| Crystal | Method | Remark | Result |
|---|---|---|---|
| SrPd5 (0001)/Na3Sb (0001) | r2SCAN+rVV10 | this method failed a lab check: work of separation | W_sep 2.07 J m⁻² |
| Ag(001) on TiSi2(001) (C49 structure) | r2SCAN+rVV10 | - | W_sep 2.18 J m⁻²; work of adhesion W_ad (at most 2γ_metal) 2.18 J m⁻²; equilibrium wetting angle θ_eq 47 deg; equilibrium interface separation d_eq 2.00 Å |
| P-3m1 ZrSe2(0001) on Fddd Ag2SeO4(001) | r2SCAN+rVV10 | - | W_sep 0.31 J m⁻²; shortest interfacial contact distance 2.90 Å; interface dipole potential step ΔV -0.59 eV |
| Co2FeGa (100)/monoclinic Al2O3 (100) | r2SCAN+rVV10 | this method failed a lab check: work of separation | W_sep 1.55 J m⁻² |